Simulation summary

TiAl3-type Pd3In (space group I4/mmm), Cu substituting for In, 1 in 8 / r2SCAN / near-Fermi-level density of states (DOS, window half-width ≈ 0.4 eV) 0.656 states/eV per atom
AgCo₄Ti₃ (space group C2/m) / LDA / near-Fermi-level density of states (DOS, window half-width ≈ 0.4 eV) 0.806 states/eV per atom
K4PtP2 (space group R-3m) / r2SCAN (remark: doubtful: a missing or small moment may come from starting with too little spin, or none) / near-Fermi-level density of states (DOS, window half-width ≈ 0.4 eV) 0.660 states/eV per atom
Sn₂GaTi₆ (space group P31m), neutral Sn self-interstitial, 27-atom cell / SCAN+rVV10 / near-Fermi-level density of states (DOS, window half-width ≈ 0.4 eV) 0.874 states/eV per atom
Sn₄Pd₂Sb (space group R-3m), Cu-on-Pd substitution, 1 in 8 / HISS / near-Fermi-level density of states (DOS, window half-width ≈ 0.4 eV) 0.345 states/eV per atom
WTiMo2S8 (space group P3m1), neutral S vacancy (site 7 of 8), 36-atom cell / rVV10 / near-Fermi-level density of states (DOS, window half-width ≈ 0.4 eV) 0.232 states/eV per atom
ZnRu₂YLa (space group Cm) / r²SCAN+SOC / near-Fermi-level density of states (DOS, window half-width ≈ 0.4 eV) 0.723 states/eV per atom
Nb₂Ta₅C₇ (space group R-3m), vanadium-on-Ta substitution (site 2 of 3), 20% V / TM / near-Fermi-level density of states (DOS, window half-width ≈ 0.4 eV) 0.362 states/eV per atom
Al₆GaInRh₈ (space group I4/mmm) / PBEsol / near-Fermi-level density of states (DOS, window half-width ≈ 0.4 eV) 0.374 states/eV per atom / formation energy referenced to the P4/mmm phases of Rh₄GaAl₃ and Rh₄InAl₃ 3.623 meV per atom
Sn₂Mo (space group I4/mcm), Cd-on-Sn substitution, 1 in 16 / rSCAN / near-Fermi-level density of states (DOS, window half-width ≈ 0.4 eV) 0.481 states/eV per atom
Au₃Pd₃Sc (space group R-3) / v2-sregTM / near-Fermi-level density of states (DOS, window half-width ≈ 0.4 eV) 0.476 states/eV per atom
rock-salt NbC, Mg-on-Nb substitution, 1 in 16 / HSE06 / near-Fermi-level density of states (DOS, window half-width ≈ 0.4 eV) 0.307 states/eV per atom
CuAg₂Mg (space group Fmmm) / LDA / near-Fermi-level density of states (DOS, window half-width ≈ 0.4 eV) 0.290 states/eV per atom
Ag₈Pt (space group I4/mmm) / HSE06 / near-Fermi-level density of states (DOS, window half-width ≈ 0.4 eV) 0.188 states/eV per atom
Ti3Ir2PdZnIn2 (space group Amm2) / WC / near-Fermi-level density of states (DOS, window half-width ≈ 0.4 eV) 0.642 states/eV per atom
Ba8Sr2Ca (space group P-1), neutral Ba vacancy (next to 7 Ba and 1 Sr), 33-atom cell / AM05 / near-Fermi-level density of states (DOS, window half-width ≈ 0.4 eV) 1.083 states/eV per atom
Pt₃Mg₂Si (space group R-3m) / vdW-DF3-opt2 / near-Fermi-level density of states (DOS, window half-width ≈ 0.4 eV) 0.265 states/eV per atom
Ni₂VSi₃ (space group P-4m2), Bi-on-Si substitution (site 1 of 3), 8.33% Bi / r2SCAN / near-Fermi-level density of states (DOS, window half-width ≈ 0.4 eV) 0.487 states/eV per atom / electron spin polarization in an energy window around E_F 41.27 %
Al₇Cr (space group Fm-3m), neutral Cr vacancy, 32-atom cell / HISS / near-Fermi-level density of states (DOS, window half-width ≈ 0.4 eV) 0.289 states/eV per atom / electron spin polarization in an energy window around E_F 6.62 % / total spin moment m_s of the cell 11.54 Bohr magnetons / max. atomic spin moment m_s 3.827 Bohr magnetons
Nb3Mo4 (space group R3m), neutral Nb vacancy (site 3 of 3), 28-atom cell / HSE06 / near-Fermi-level density of states (DOS, window half-width ≈ 0.4 eV) 0.593 states/eV per atom
GaZr₃N₂ (space group P6₃/mmc), P-on-N substitution, 1 in 12 / r²SCAN+SOC / near-Fermi-level density of states (DOS, window half-width ≈ 0.4 eV) 0.401 states/eV per atom
W₃HfN₂ (space group P4mm) / r2SCAN / near-Fermi-level density of states (DOS, window half-width ≈ 0.4 eV) 0.292 states/eV per atom
Zr6C2N (space group P-31m), Hf substituting for Zr, 1 in 18 / HSE06 (remark: doubtful: the cells may differ in a second way, such as a distortion that only some of them made, so their differences needn't come from the stated change) / near-Fermi-level density of states (DOS, window half-width ≈ 0.4 eV) 0.519 states/eV per atom
Ag₆Ca₅Sr (space group P2/m) / HSE12s / near-Fermi-level density of states (DOS, window half-width ≈ 0.4 eV) 0.598 states/eV per atom